Simulation summary

With HSE, we obtain for PtRu [R3̄m] a computed E_g of 0.00 eV.
With r²SCAN, we obtain for Nb₃Ru [P4/mmm] a lattice parameter along the a axis of 4.556 Å, a lattice parameter c of 3.215 Å, a crystallographic density D_x of 9.450 g/cm^3 and a mean distance to the closest neighbouring atom of 2.788 Å.